DFT results

the reaction RhH(CO)4(g) + 4 O3(g) → Rh(s) + 4 CO2(g) + 1/2 H2(g) + 4 O2(g) by CCSD(T) with measured sublimation enthalpies => reaction enthalpy at 298 K -16.52 eV
solid molybdenum formation via MoCl5(g) + 5/2 CH3OH(g) → Mo(s) + 5/2 HCHO(g) + 5 HCl(g) by ωB97M(2) with measured sublimation enthalpies (remark: the same calculation in ωB97M-V missed its lab check) => reaction enthalpy at 298 K 1.80 eV
reaction Ru(dmpd)2(g) + 14 O2(g) → Ru(s) + 14 CO2(g) + 11 H2(g), dmpd: 2,4-dimethylpentadienyl by ωB97M-V with measured sublimation enthalpies (remark: this method missed its lab check) => reaction enthalpy at 298 K -57.33 eV
net ALD reaction TiF4(g) + 2 Si2H6(g) → TiSi2(s) + 6 H2(g) + 2 SiF2(g) by ωB97M(2) with measured sublimation enthalpies and rev-vdW-DF2's formation energy of the solid (remark: the same calculation in ωB97M-V missed its lab check) => reaction enthalpy at 298 K 0.44 eV
reaction Ir(CH2CHCH2)3(g) + 9/2 N2H4(g) → Ir(s) + 9 HCN(g) + 12 H2(g) by ωB97M-V with measured sublimation enthalpies (remark: this method missed its lab check) => reaction enthalpy at 298 K 6.57 eV
the reaction Co(acac)3(g) + 2 SiH2Cl2(g) → CoSi2(s) + 2 CH3CCH(g) + 3 CH2CO(g) + 3 CO(g) + 7/2 H2(g) + 4 HCl(g), acac: acetylacetonate by ωB97M(2) with measured sublimation enthalpies and rev-vdW-DF2's formation energy of the solid (remark: the same calculation in ωB97M-V missed its lab check) => reaction enthalpy at 298 K 13.02 eV
reaction 7/6 [Al(N(CH3)2)3]2(g) + TiCl4(g) → TiAl(s) + 4/3 AlCl3(g) + 7/2 HN(CH3)2(g) + 7/2 CH3NCH2(g) by ωB97M-V with measured sublimation enthalpies and rev-vdW-DF2's formation energy of the solid (remark: this method missed its lab check) => reaction enthalpy at 298 K 7.24 eV
the reaction NbCp(CO)4(g) + 2/3 Si3H8(g) → NbSi2(s) + 5/3 CH3CCH(g) + 4 CO(g) + 11/6 H2(g) by ωB97M(2) with measured sublimation enthalpies and rev-vdW-DF2's formation energy of the solid (remark: the same calculation in ωB97M-V missed its lab check) => reaction enthalpy at 298 K 2.17 eV
reaction CoCp(CO)2(g) + 2 AlH(CH3)2(g) → CoAl(s) + AlCp(g) + 1/2 C2H4(g) + 2 CO(g) + 3 CH4(g) by ωB97M-V with measured sublimation enthalpies and rev-vdW-DF2's formation energy of the solid (remark: this method missed its lab check) => reaction enthalpy at 298 K -2.70 eV
reaction Ru(EtCp)2(g) + 1/2 Si2H6(g) → RuSi(s) + 2 cyclo[C(CHCH3)CHCHCHCH](g) + 5/2 H2(g) by CCSD(T) with measured sublimation enthalpies and rev-vdW-DF2's formation energy of the solid => reaction enthalpy at 298 K 1.21 eV
reaction 3 IrF6(g) + 35/4 SiH4(g) → Ir3Si5(s) + 15/4 SiF4(g) + 16 H2(g) + 3 HF(g) by CCSD(T) with measured sublimation enthalpies and rev-vdW-DF2's formation energy of the solid => reaction enthalpy at 298 K -50.54 eV
overall reaction WCl5(g) + (13/2) SiHCl3(g) = WSi2(s) + (9/2) SiCl4(g) + (13/2) HCl(g) by ωB97M-V with measured sublimation enthalpies and rev-vdW-DF2's formation energy of the solid (remark: this method missed its lab check) => reaction enthalpy at 298 K -0.09 eV
reaction 1/2 [RhCl(PF3)2]2(g) + 3/2 SiH2Cl2(g) → RhSi(s) + 2 PF3(g) + 1/2 SiCl2(g) + 3 HCl(g) by CCSD(T) with measured sublimation enthalpies and rev-vdW-DF2's formation energy of the solid => reaction enthalpy at 298 K 1.39 eV
reaction Ru(chd)(CO)3(g) + 3 [AlH(CH3)2]2(g) → RuAl6(s) + chd(g) + 3 CO(g) + 6 CH3(g) + 6 CH4(g), chd: 1,3-cyclohexadiene by ωB97M-V with measured sublimation enthalpies and rev-vdW-DF2's formation energy of the solid (remark: this method missed its lab check) => reaction enthalpy at 298 K 8.31 eV